DFT results

When rhombohedral potassium tantalate (KTaO3) (R-3, no. 148) is calculated with RPA@r²SCAN, the energy relative to the Pm-3m structure is 56.05 meV/atom.
When rhombohedral PbHfS3 (R-3c, no. 167) is calculated with DFT (PBEsol), the energy relative to the Pm-3m structure is -164.6 meV/atom.
When orthorhombic Ni3Fe (Pmmm, no. 47) is calculated with DFT (PBEsol), the energy relative to the Pm-3m structure is 34.39 meV/atom, the Poisson's ratio (Hill average) is 0.295, the longitudinal speed of sound in a polycrystal is 6.337 km/s, the transverse speed of sound in a polycrystal is 3.415 km/s and the elastic Debye temperature is 516.9 K. When Ni3Fe (phase not stated) is measured, the Debye temperature is 400 K (calorimetric, approximate value, specific heat).
We ran LAK on Au3Cu (I4/mmm) (remark: doubtful: it includes the strain energy of another functional's geometry) and found that its energy relative to the Pm-3m structure is 1.37 meV/atom.
We ran DFT-LDA on D022 niobium trialuminide (remark: doubtful: it includes the strain energy of another functional's geometry) and found that its energy relative to the Pm-3m structure is -163.5 meV/atom.
We ran vdW-DF on hexagonal lanthanum antimonide (LaSb) (P6_3/mmc, no. 194) (remark: doubtful: it includes the strain energy of another functional's geometry) and found that its energy relative to the Pm-3m structure is -83.44 meV/atom.
We ran B1WC on orthorhombic lithium nitride (Li3N) (Cmcm, no. 63) (remark: doubtful: it includes the strain energy of another functional's geometry) and found that its energy relative to the Pm-3m structure is -20.14 meV/atom.